Simulation summary

ordered Sr0.5Ca0.5TiO3 [R3, #146] by DFT (r2SCAN) -> theoretical dE_g^dir/d ln V 4.56 eV